ZrI4* + AlH3* → AlH3I* + ZrI3* over Al-terminated ZrAl3(110) in the D0_23 structure / rev-vdW-DF2 / zirconium-iodine distance in the activated complex (bond being broken): 3.99 Å / dTS(I-Al), forming bond: 2.93 Å / ν‡ (magnitude of the imaginary frequency, fixed slab): 29 1/cm / net charge on the adsorbate at the saddle point (Bader partitioning): -2.22 e / E_ZPE(TS) − E_ZPE(IS): -0.03 eV